Q: What does DFT-r2SCAN give for AgCu$_{3}$Se$_{3}$ (#148)?
A: The formation energy per atom is -0.1 eV per atom.

Q: What does DFT-r2SCAN give for Np$_{2}$O$_{2}$S (#164)?
A: The crystal density is 9.79 g/cm³, the E$_{compound}$ − E$_{competing}$ phases is -111 meV atom⁻¹ and the atomisation energy per atom is 6.62 eV per atom.

Task: estimate the DFT-r2SCAN result for the (201) face of Ta$_{3}$O$_{8}$ (#51).
Answer: surface energy per unit area 0.7 J m⁻²

Task: estimate the DFT-r2SCAN result for Zr$_{3}$ZnO (#63).
Answer: shear modulus 81.3 GPa and tensile modulus 205 GPa